SbCl2F [Ama2, no. 40]; r2SCAN+D4; net magnetization 0.00 Bohr magnetons per atom
RbKPd [P6_3/mmc, no. 194]; r²SCAN; net magnetization 0.00 Bohr magnetons per atom